Within r2SCAN on HSE06 geometries, a complex of substitutional carbon on the oxygen site and substitutional carbon on the oxygen site in orthorhombic HfO₂ in Pca2₁, no. 29 (charge +1, spin 1/2, on the O site with 4 Hf at a mean 2.18 Å and the O site with 4 Hf at a mean 2.18 Å, about C1 symmetry, nucleus: Hf with 5 O at 2.03 to 2.22 Å and 2 C at 2.23 to 2.26 Å, 2.23 Å from the atom with the most spin) (remark: hardly checked against measurements for such a metal; the electron may be partly the host's own; the orbital term is left out, and may be large; the isotropic part lacks core polarization) is found to have a Hf-177 isotropic HFCC of -25.5 MHz and a ¹⁷⁷Hf anisotropic hyperfine parameter b (A∥ = a + 2b) of 8.92 MHz.